Computed values

clean AlSb(110) surface, reaction H2S(g) → SH* + H* (dissociative adsorption; SH goes to the Al atom and H to the Sb atom) at two bonded surface atoms (bare Al and bare Sb), 1.61 nm² cell
functional: transition-state theory on RPBE//r²SCAN+rVV10
remark: r2SCAN+rVV10 missed its lab check on barriers
lg(r/s⁻¹) per free surface site, gas → TS, 1 Torr, 400 °C: 0.1
lg(r/s⁻¹) per free surface site, gas → TS, 1 Torr, 550 °C: 0.6
lg(r/s⁻¹) per free surface site, gas → TS, 1 Torr, 700 °C: 0.9
log10(k/s⁻¹) from the adsorbed state at 400 °C: 8.0
log10(k/s⁻¹) from the adsorbed state at 550 °C: 8.9
log10(k/s⁻¹) from the adsorbed state at 700 °C: 9.6

trigonal tellurium, point defect Ar_i
functional: r²SCAN+rVV10 with HSE06 band edges
remark: a lower state may be missing; this method missed its lab check
only stable charge state: 0.00 e

gas-phase dissociation Pt(NH2)(acac)⁻ → Pt(NH2)⁻ + acac, acac: acetylacetonato
functional: ωB97M-V//ωB97X-D3(BJ)
remark: not checked against measurements
0 K dissociation energy: 3.26 eV

wurtzite ZnO:Li (8.33% of cation sites) with compensating O vacancies (4.17% of O sites), stress-free, one quasi-random Zn44Li4O46 cell, uniform polarization reversal through the layered hexagonal structure
functional: HSE06 on r²SCAN+rVV10 geometries
calculated E_gap (at the transition state): 2.43 eV

monoclinic hafnium dioxide, La_Hf-Zr_Hf pair, charge +1, spin 1, about C1 symmetry, nucleus: Zr with 7 O at 2.05 to 2.20 Å, part of the defect, 2.05 Å from the atom with the most spin
functional: PBEsol on HSE06 geometries
⁹¹Zr nuclear quadrupole coupling constant (NQCC): 11.8 MHz
N↑ − N↓ in the atom's Voronoi cell: -0.016 electrons

AlP (F-43m) with Si on 3.12% of the Al sites (7.6×10²⁰ cm⁻³), periodic array of neutral dopants, at the undoped r2SCAN lattice, no spin-orbit coupling
functional: TASK on r²SCAN geometries
remark: not checked against measurements
number of delocalised electrons contributed per dopant: 1

bare (0001)-oriented Ru, band of the Al-C stretch of CH3 bonded to Al (one mode per cell) at the reacting site before the step AlMe2* → AlMe* + Me* (earlier: AlMe3 monomer dissociates at its bond to Me), 1.0 nm² cell
functional: PBEsol
remark: not checked against measurements; one Me had left the Al atom beforehand, which the equation doesn't show; other bonds also changed, which the equation doesn't show
integrated IR absorption intensity per cell, polarised along the surface normal: 30 km/mol

decomposition of adsorbed MoN(PF3)3 to adsorbed MoN(PF3)2 and PF3 over the Mo/N-terminated (001) surface of β-Mo2N
functional: rev-vdW-DF2
TS Mo···P distance (bond cleavage): 2.80 Å
abs(ν_imag) at the TS, rigid slab: 113 1/cm
net Bader charge of the adsorbate at the transition state: -1.28 e
zero-point energy contribution to the forward activation barrier: -0.04 eV

oxygen vacancy after NH addition in the near-interface region of an all-amorphous SiO2-on-InGaZnO4 stack (model #2), 1.3 Å into the amorphous InGaZnO4 from interface 2
functional: TASK
remark: one site in one model; a metastable level in HSE06; the glass itself may hold the carrier; the passivant doesn't stay bonded at the defect; the defect moves or rebonds away from this site; includes a wider rearrangement of the stack; an unsure charge correction; the same calculation in HSE06 missed its lab check
ε(+5/+4) − E_VBM, a-InGaZnO4: 2.31 eV

reactant complex of the gas-phase protolysis Rh(EtCp)(CO)2 + HCOOH → Rh(HCOO)(CO)2 + EtCpH, singlet; EtCpH: 1-ethylcyclopentadiene
functional: ωB97X-D3(BJ)
rhodium–carbon distance for the bond that the reaction cleaves: 2.23 Å
Rh–C Mayer BO (bond cleaved in the reaction): 1.78
hydrogen–oxygen distance for the bond that the reaction cleaves: 0.99 Å
H–O Mayer BO (bond cleaved in the reaction): 0.90
separation of the rhodium and oxygen atoms between which the reaction forms a bond: 3.40 Å
Mayer bond order for the rhodium–oxygen bond established in the course of the reaction: 0.00

reaction Al(N(CH3)2)3* → Al(N(CH3)2)2* + N(CH3)2* on Al-terminated RuAl(100) precovered with 1.9 (EtCp) per nm², 1.61 nm² cell
functional: r²SCAN+rVV10//rev-vdW-DF2
remark: the same calculation in rev-vdW-DF2 missed its lab check on clean surfaces' barriers; the layer has a lower arrangement that the search missed; the layer rearranges into a higher form than its reference, and a lower one may exist; the search may have missed a lower arrangement of the layer
E_a,app (from the gas-phase reactant): -1.32 eV
coverage-induced shift of the transition-state energy from its clean-surface value, both relative to the gas phase: 0.87 eV

monoclinic ZrO2 in P21/c, Ga on Zr's site next to Si on Zr's site, charge 0, spin 1/2, about C1 symmetry, nucleus: Ga with 6 O at 1.92 to 2.10 Å, part of the defect, 4.93 Å from the atom with the most spin
functional: DD-PBE0 on HSE06 geometries
remark: a lower, rearranged state exists; the isotropic part lacks core polarization
A_iso(⁶⁹Ga): 0.41 MHz
anisotropic part (A∥ − a_iso)/2 of the ⁶⁹Ga hyperfine interaction: 0.25 MHz

gas-phase conversion of RuF5 to Ru(HCOO)F4 via protonolysis by HCOOH with release of HF
functional: ωB97X-D3(BJ)
S(products) − S(reactants) at 298 K and 1 bar: -42.8 J/(mol K)
zero-point energy difference (products minus reactants): -4.4 kJ/mol

corundum (aluminium oxide), C_Al-Zn_Al pair, charge -1, spin 1/2, about C1 symmetry, nucleus: Al with 6 O at 1.75 to 2.12 Å, 3.09 Å from the atom with the most spin
functional: PBEsol on HSE06 geometries
remark: the sign means little, as η is near 1
²⁷Al nuclear quadrupole coupling constant (NQCC): -7.53 MHz

ordered Hf0.5Zr0.5O2 in Pc, point defect Ag_Hf, net spin 1 μB at charge 0 and 0 μB at charge -1
functional: HISS
remark: the host also self-traps holes; such barriers missed their lab check, and real ones can be far lower
E_b (Marcus), hole capture, q = -1: 0.02 eV

the reaction AlCl2F* → AlCl2* + F* on Al/Ir-terminated IrAl(110) precovered with 11.7 F per nm², 1.02 nm² cell
functional: harmonic transition-state theory on r²SCAN+rVV10//rev-vdW-DF2
remark: the same calculation in rev-vdW-DF2 missed its lab check on clean surfaces' barriers; the surface itself rearranges; an adsorbed state may be short-lived; the layer has a lower arrangement that the search missed; the layer rearranges into a higher form than its reference, and a lower one may exist; may include a further rebuilding of the surface; only an estimate, as no saddle converged; may be too fast, as any rise to the separated fragments isn't counted
log10(k_f/s⁻¹) at 200 °C: -4.0
log10(k_f/s⁻¹) at 300 °C: -1.0
log10(k_f/s⁻¹) at 400 °C: 1.2